Calculated properties

[TPSS] Ba4Te3O [Pm-3m, no. 221] (remark: doubtful: it includes the strain energy of another functional's geometry): energy of mixing from BaO and BaTe in the Fm-3m structure = 319.6 meV/atom
[SCAN] Ba4TeO3 [Pm-3m, no. 221] (remark: doubtful: it includes the strain energy of another functional's geometry): energy of mixing from BaO and BaTe in the Fm-3m structure = 560.6 meV/atom